DFT results

1. interstitial fluorine in low-density amorphous InGaZnO4 (4.75 g/cm³), charge state -1, fluoride ion, F–Zn bond lengths 2.00 and 2.07 Å: r2SCAN (remark: a learned potential made the glass) maximum harmonic wavenumber ν̃_max of the defect atoms, host held fixed 356 cm-1, Bader charge on that F atom -0.81 e